Calculated properties

- tetragonal LaRhSi3 [No. 107], (101) face: r²SCAN E_surf 1.39 J/m^2